Simulation summary

We ran mBEEF on ordered Sr0.5Ca0.5TiO3 (I-42m) (remark: doubtful: the cell and its end members may not have kept one structure) and found that its enthalpy of mixing ΔH_mix from the I4/mcm end members CaTiO3 and SrTiO3 is 8.563 meV per atom.

We ran PBEsol on a substitutional gallium impurity at the bismuth site (Ga_Bi) in tetragonal zircon bismuth vanadate (1 in 6) and found that its computed maximum gap around the Fermi energy is 2.532 eV and its computed ε(lowest unoccupied) − ε(highest occupied) is 2.532 eV.

We ran PBEsol on a (110) film of MgPd2Cu intermetallic (about 11 Å thick, with Mn for the outermost Cu) and found that its average DOS within approximately ±0.2 eV of the Fermi level is 0.357 states/eV per atom and its maximum site-projected spin moment is 4.076 μB.

We ran r2SCAN on a substitutional magnesium impurity at the zinc site (Mg_Zn) in zinc hexafluorotitanate (ZnTiF6) (R-3) (1 in 4) and found that its c-axis lattice parameter is 13.47 Å and its average nearest-neighbor distance at the 6-coordinate dopant site is 1.985 Å.

When a (100) film of YMnPdSi2 (about 8 Å thick, with Fe for the outermost Mn) is calculated with PBEsol (remark: doubtful), the mean nearest-neighbour distance is 2.451 Å, the thickness between the outermost atoms is 6.229 Å and the nearest-neighbour distance from a substitution site to the rest of the slab is 2.257 Å.

We ran r²SCAN+SOC on a substitutional titanium impurity at the niobium site (Ti_Nb) in Nb2Mo2C3 (niobium molybdenum carbide) (C2/m) (1 in 8) and found that its average DOS within approximately ±0.4 eV of the Fermi level is 0.397 states/eV per atom.

We ran r²SCAN+rVV10 on a (110)-oriented surface of TaW4Ir5 intermetallic (P4/mmm) (7.8 Å film) and found that its surface energy σ is 4.02 J/m^2.

We ran r2SCAN on a substitutional zirconium impurity at the hafnium site (Zr_Hf) in HfFe2Al intermetallic (P4/mmm) (25% Zr) (remark: doubtful: the run may have ended in a false, metastable or unconverged electronic or spin state) and found that its a is 4.204 Å, its c-axis lattice parameter is 3.055 Å, its average nearest-neighbor distance at the 8-coordinate dopant site is 2.605 Å and its relative variation of the volume per atom is 0.593 %.

When a (10-11)-oriented surface of LiSnAs (lithium tin arsenide) (R-3m) (7.2 Å film) is calculated with r2SCAN (remark: doubtful: it includes the strain energy of another functional's geometry), the surface energy σ is 0.37 J/m^2.

We ran HSE06 on a substitutional hafnium impurity at the niobium site (Hf_Nb) (site 1 of 5) in V3Nb5C3N5 (P3m1) (20% Hf) and found that its average DOS within approximately ±0.4 eV of the Fermi level is 0.415 states/eV per atom.

When a neutral vacant silicon site (Vac_Si) in YMn2Si (yttrium manganese silicide) (R3m) (32-atom cell) is calculated with PBEsol, the average DOS within approximately ±0.4 eV of the Fermi level is 0.836 states/eV per atom and the spin polarization near EF is 1.02 %.

We ran optB88-vdW on Ca6Sc2N2Bi3Sb (C2) and found that its computed energy band gap is 0.00 eV.

When a neutral Cl vacancy in NaGeCl3 (R3c) (30-atom cell) is calculated with r²SCAN50, the computed ε(lowest unoccupied) − ε(highest occupied) is 4.665 eV, the total spin magnetic moment of the cell is 1 μB and the maximum site-projected spin moment is 0.369 μB.

When a substitutional sulfur impurity at the chlorine site (S_Cl) in yttrium oxychloride (YOCl) (R-3m) (1 in 8) is calculated with HSE06+D3(BJ), the computed maximum gap around the Fermi energy is 3.280 eV, the computed ε(lowest unoccupied) − ε(highest occupied) is 1.555 eV and the total spin magnetic moment of the cell is 1 μB.

When NbTa2AsP2 (Amm2) is calculated with PET-MAD-S 1.6 (machine-learned potential), the minimum optical phonon frequency ω_min at the Γ point (imaginary modes negative) is 134.9 cm-1.

When a sheet of CaFAt (P4/nmm) (2 layers) is calculated with rVV10, the E_vac − E_CBM is 2.93 eV.

We ran r2SCAN on the SnNaF2Cl(001) surface (P2_1/m) (7.7 Å film) and found that its valence band maximum below the vacuum level is 6.24 eV.

We ran PBEsol on a neutral vacant nickel site (Vac_Ni) (next to 4 Fe and 8 Ni) in FeCoPtNi5 intermetallic (P4/mmm) (32-atom cell) and found that its average DOS within approximately ±0.4 eV of the Fermi level is 1.141 states/eV per atom, its spin polarization near EF is -51.42 %, its total spin magnetic moment of the cell is 31.81 μB and its maximum site-projected spin moment is 2.882 μB.

We ran r²SCAN+D3(BJ)-ATM on a substitutional vanadium impurity at the hafnium site in hafnium silicate (HfSiO4) (I4_1/amd) (12.5% V) and found that its computed maximum gap around the Fermi energy is 1.397 eV and its computed ε(lowest unoccupied) − ε(highest occupied) is 1.397 eV. Measurements on undoped HfSiO4 (amorphous) find a band gap of 6.0 eV.

We ran PBEsol on Th5Pb4 intermetallic (P6_3/mcm) and found that its average DOS within approximately ±0.4 eV of the Fermi level is 0.900 states/eV per atom.

We ran Stillinger-Weber (force field) on ordered Hg0.5Zn0.5Te (P3m1) and found that its V/N is 30.9 A^3/atom.

We ran PET-MAD-S 1.6 (machine-learned potential) on Rb2NaHgF6 (I4/m) (remark: without LO-TO splitting) and found that its highest-frequency Γ mode without LO–TO splitting is 486 cm-1.

When a neutral Nb vacancy (next to 12 Co and 4 Nb) in TiNb3Co8 (P3m1) (36-atom cell, from the pure elements) is calculated with PBEsol, the formation energy is 2.47 eV.

We ran r²SCAN+SOC on the (001) surface of Hf2RuAu6 (C2/m) (12.4 Å film) (remark: doubtful: it includes the strain energy of another functional's geometry) and found that its surface energy σ is 1.54 J/m^2.